DFT results

bare W(110), surface W atom (bonded to 10 W, and to C of the adsorbate; level with the adsorbate-free surface's top heavy atom; one of 3 alike) beside reacted CF2 (split into CF (on W) and F (on W)), coverage 0.88 per nm²
functional: r2SCAN+rVV10
remark: other products may be lower
shortest W–W bond length: 2.68 angstrom
longest W–W bond length: 3.31 angstrom
W–C bond length to the adsorbate: 2.10 angstrom